Compound; Space group; Case; Method; Result
KBC4N4; I41/a; neutral C vacancy, 40-atom cell; SOGGA11; "net spin moment of the cell 2 μB; largest spin moment on one atom 1.271 μB"
Pd5AuAl6; P2/m; neutral Pd vacancy (site 2 of 3), 24-atom cell, from the pure elements; PBEsol; defect formation energy 1.82 eV